formula  symmetry  theory  median ħω of optical transitions [eV]
CdCa₃O₄  Pmmm  r²SCAN  8.769